Computed values

With r2SCAN+D3(BJ), we obtain for HfZrTiS6 (P3m1, no. 156) a lowest optical phonon at the zone centre (negative if imaginary) of 23.08 cm⁻¹. With HSE06, we obtain for NiCuPb2 (P-3m1, no. 164) a lowest optical phonon at the zone centre (negative if imaginary) of 86.97 cm⁻¹.